DFT results

xenotime-type lanthanum phosphate, gap: HSE06, wavelength: 257, thickness: 500 by r2SCAN with independent particles and HSE06's gap, at 257 nm → refractive index n at 257 nm (below the direct band gap) 1.81, optical birefringence at λ = 257 nm (provided ħω is below the direct bandgap) 0.090